Task: estimate the r²SCAN result for orthorhombic GeSn (Pmna, orthorhombic) (fixed SiSn cell).
Answer: mean distance to the nearest neighbour 2.509 Å and mean distance from the Ge site to its 4 nearest neighbours 2.490 Å

Q: What does GGA-PBEsol give for tetragonal Al6PAs5 (P-4m2, tetragonal)?
A: The mean electron effective mass is 0.31 electron masses.

Task: estimate the OFR2 result for LaZrZn6 (P-6m2) (remark: doubtful: it includes the strain energy of another functional's geometry).
Answer: formation energy -0.23 eV per atom

Q: What does optB88-vdW give for tetragonal CaAuNiGe2 (I-4m2, tetragonal)?
A: The density of states within about 0.2 eV of the Fermi level is 0.549 states/eV per atom.

Task: estimate the HSE06 result for Al5P2As2Bi (R3m).
Answer: volume 23.5 Å³ per atom

Q: What does r²SCAN give for monoclinic Ga4AlP2Bi3 (Cm, monoclinic)?
A: The volume is 26.7 Å³ per atom.

Q: What does TPSS give for tetragonal Sr2Ca2Ru4Si3Ge (I4mm, tetragonal) (remark: doubtful: it includes the strain energy of another functional's geometry)?
A: The formation energy is -0.57 eV per atom.

Task: estimate the optB88-vdW result for rhombohedral Ge4P5N3 (R3, rhombohedral).
Answer: density of states within about 0.4 eV of the Fermi level 0.328 states/eV per atom